DFT results

HSE06+BSE predicts that a (110)-oriented surface of ordered Cd₀.₅Zn₀.₅S (No. 26) (slab thickness = 3.4 Å) has a binding energy of the lowest direct exciton of 1.186 eV and an energy of the lowest bright exciton of 2.189 eV.
r2SCAN+SOC predicts that a Bi-for-Ge substitution (site 1 of 7) in Ge7 Sn5 (No. 156) (1/21 substitution) (remark: doubtful: it includes the strain energy of another functional's geometry) has a substitution energy of 0.57 eV.